Calculated properties

HSE run on hafnium zirconate [Pc, #7], (Sc_Hf–V_O) defect complex, O site, 2 Hf + 2 Zr neighbours at a mean 2.19 Å, net moment 1 μB at charge 0 and 0 μB at charge -1, metastable form at charge 0 (remark: such energies were too low in their lab check) finished: vertical emission energy if radiative (electron capture at charge 0) = 0.63 eV, vertical photoionization energy (electron release from charge -1) = 2.47 eV
HISS run on ceria (CeO2) [Fm-3m], vacancy of O, net spin 0 μB at charge +2 and 1 μB at charge +1 (remark: such values missed their lab check) finished: emission width at 0 K (hole capture at charge +1) = 0.55 eV
LDA on r2SCAN+rVV10 geometries run on wurtzite-phase Zn0.67Mg0.33O(0001) layer between two palladium (111) contacts held at the same potential, MFM stack with abrupt interfaces, single-domain FE of 8 cation layers, lower-fraction cation in ordered zigzag chains, FCC palladium strained to the FE lattice (remark: the same calculation in HSE06 missed its lab check; sensitive to spin) finished: electron barrier (interface that the polarization points away from) = 0.36 eV, electron barrier (interface that the polarization points toward) = 0.56 eV, hole barrier (interface that the polarization points away from) = 1.30 eV, hole barrier (interface that the polarization points toward) = 1.11 eV
r²SCAN run on monoclinic hafnium dioxide, (N_O–V_O) defect complex, 4-fold Hf-coordinated O site (mean distance 2.20 Å) and 3-fold Hf-coordinated O site (mean distance 2.08 Å), total magnetic moment 1 μB for q = +2 and 0 μB for q = +1, metastable configuration for q = +2 (remark: one charge is never the lowest (negative U); from an extrapolated curve; such values missed their lab check) finished: relaxation energy (charge +2, from the geometry of charge +1) = 0.95 eV, Huang Rhys factor (charge +2, from the geometry of charge +1) = 34
RPBE//rev-vdW-DF2 run on surface reaction Mo(CH2CHCHCH2)3_ads → Mo(CH2CHCHCH2)2(CH2CHCHCH)_ads + H_ads on Mo(110) with 1.7 × 10¹⁴ cm⁻² of preadsorbed CH2CHCHCH2, supercell area of 1.75 nm² finished: activation barrier from the adsorbed reactant = 0.21 eV
r²SCAN run on amorphous indium gallium oxide with an atomic In:Ga ratio of 1:1, 21 O atoms (those within 4 Å of the defect) at an O vacancy with one H 4.3 Å away (charge -1; as H on metal; the missing O was bonded to 1 In and 2 Ga; the metals nearest to the vacant site are Ga at 1.6 Å, Ga at 1.7 Å, In at 1.8 Å, Ga at 2.7 Å and Ga at 4.2 Å) (remark: not checked against measurements; a learned potential made the glass; metals trap two of the electrons, and in HSE06 such forms are almost never as stable as charge +1; without the cell's charged background, about 0.2 eV higher per unit of positive charge) finished: mean initial-state O 1s binding-energy shift (relative to the same atoms without the defect) = 0.00 eV
RPBE at r2SCAN's lattice run on aluminium nitride, (B_Al–Ga_Al) defect complex, charge +1, C1 symmetry, local vibrational mode: the highest of 2 finished: harmonic wavenumber = 969 cm-1
harmonic transition-state theory on rev-vdW-DF2 run on reaction IrCl3* + H* → IrCl2* + HCl* on Si-terminated IrSi(011) (axes b < a < c) precovered with 12.7 H per nm², supercell area of 1.57 nm² (remark: this method missed its lab check on clean surfaces' barriers; it may split as it lands; the layer rearranges into a higher form than its reference, and a lower one may exist; a lower path may have been missed; may be too fast, as any rise to the separated fragments isn't counted) finished: log10 of the forward rate constant in s⁻¹ (200 °C, per site at unit coverages) = 3.4, log10 of the forward rate constant in s⁻¹ (300 °C, per site at unit coverages) = 5.3, log10 of the forward rate constant in s⁻¹ (400 °C, per site at unit coverages) = 6.6
DD-r2SCAN run on rhombohedral LaAlO3 [R-3c], Ca on La's site next to Ca on La's site, in its lowest form at each charge (remark: rough, as the host's stress is far from linear; not checked against measurements) finished: pressure coefficient of the transition level's height above the valence band (+1/0) = 12 meV/GPa, pressure coefficient of the transition level's depth below the conduction band (+1/0) = -20 meV/GPa
r2SCAN on HSE06 geometries run on hexagonal lanthanum(III) oxide, (Hf_La–H_i) defect complex, charge -1, spin 1/2, about Cs symmetry, nucleus: La with 7 O at 2.33 to 2.76 Å, 4.07 Å from the atom with the most spin, mean of 2 alike (remark: hardly checked against measurements for such a metal; a lower, rearranged state exists; the cell is far too small for this state; the orbital term is left out, and may be large; the isotropic part lacks core polarization) finished: isotropic ¹³⁹La hyperfine coupling a = 11.4 MHz, axial ¹³⁹La hyperfine coupling b (A∥ = a + 2b) = 0.28 MHz
r2SCAN with a full core hole run on amorphous multicomponent oxide with In, Ga and Zn cations in a mole ratio of 3:1:1, O atom (neighbours Zn at 1.99 Å (which has 4 O), In at 2.15 Å (5 O), In at 2.15 Å (5 O), In at 2.17 Å (6 O); 2.56 Å from the defect) at an O vacancy (charge 0; the missing O was bonded to 4 In; nearest metals In at 1.8 Å, In at 2.1 Å, In at 2.4 Å, In at 2.6 Å and In at 3.8 Å), smeared by 1 eV, energy axis anchored to the peak position measured for ZnO (remark: such values missed their lab check; a learned potential made the glass) finished: onset of the O K-edge absorption (where the cross-section reaches 0.25 Mb) = 531.44 eV, centroid of the O K-edge absorption (over 528 to 548 eV) = 538.38 eV, peak energy of the O K-edge absorption (1st of 4 peaks) = 532.9 eV, peak energy of the O K-edge absorption (2nd of 4 peaks) = 534.8 eV, peak energy of the O K-edge absorption (3rd of 4 peaks) = 537.8 eV, peak energy of the O K-edge absorption (4th of 4 peaks) = 545.5 eV
LAK on r2SCAN geometries run on amorphous gallium zinc oxide with an atomic Ga:Zn ratio of 5:1, H atom (neighbours Ga at 1.62 Å (which has 4 O); nearest O at 2.43 and 2.50 Å) at interstitial H (charge -1; as H on metal; nearest metals Ga at 1.6 Å, Ga at 2.3 Å, Ga at 2.8 Å, Ga at 2.9 Å and Zn at 3.0 Å) (remark: such values missed their lab check, which had only other elements; a learned potential made the glass; usually not the lowest form at this charge) finished: quadrupole coupling C_Q of ²H = 0.068 MHz, field-gradient asymmetry η = 0.07
harmonic transition-state theory on RPBE//rev-vdW-DF2 run on surface reaction SiHCl3_ad → SiCl3_ad + H_ad on Si-terminated WSi2(112) (tetragonal phase) in the presence of 8.0 coadsorbed Cl per nm², supercell area of 1.24 nm² (remark: the surface itself rearranges; the layer rearranges into a lower form than its reference; counts from the reactant's rearranged layer; the top may be too high, as its layer is in a higher form than the reactant's; may include a further rebuilding of the surface; may be too fast, as any rise to the separated fragments isn't counted; the reactant is unbound in this method, so this means little) finished: log10 of the forward rate constant in s⁻¹ (200 °C) = -31.6, log10 of the forward rate constant in s⁻¹ (300 °C) = -24.0, log10 of the forward rate constant in s⁻¹ (400 °C) = -18.6
r2SCAN+rVV10 run on Cl/Si0.5Ge0.5(100)-(2×1) at a coverage of one Cl on each dimer atom, etch step (*Ge)GeCl3 + H(g) → *Ge• + GeHCl3(g) (H• breaking the last Ge-Ge back bond; once the site has reacted with 2 Cl2), at a site with one Ge that starts bonded to Cl at 2.17, Cl at 2.17, Cl at 2.19 and Ge at 2.57 Å, whose 2.57 Å bond breaks, 1.22 nm² cell (remark: this method missed its lab check on barriers; a lower path may exist; includes the strain of a crowded layer; may include the relief of strain in an etched pit; one random arrangement of the alloy; semilocal DFT tends to lower or remove radicals' barriers) finished: reverse barrier (from the adsorbed products) = 3.42 eV
r2SCAN molecular dynamics run on fluorinated α-Al2O3(0001), with 15.3 bridging F per nm², then modified (O replaced by 2 F: 2.9 per nm²), recoil ejection of AlF from the surface, single trajectory, 6.767 eV kick to the whole AlF group along the outward normal (5 Al-F surface bonds, Al 1.35 Å below the topmost atom), 1.37 nm² cell at 0 K, fragment taken as the kicked atoms with the ligands they carried, less any lost on the way (remark: may be off, as the trajectory didn't conserve energy well) finished: magnetic moment within the departing fragment's atomic spheres (at 164.28 fs) = 0.00 μB, magnetic moment within the departing fragment's atomic spheres (at 221.28 fs) = 0.00 μB
r2SCAN+rVV10 run on strontium- and zirconium-codoped wurtzite GaN, with 25% and 25% of cation sites occupied, respectively, 0 GPa, one Ga24Sr12Zr12N48 quasirandom supercell, spatially uniform +P to −P switching through P6_3/mmc (remark: this method missed its lab check; real films switch at far lower fields) finished: intrinsic coercive field from the path's steepest slope (forward) = 30.6 MV/cm, intrinsic coercive field from the path's steepest slope (backward) = 21.8 MV/cm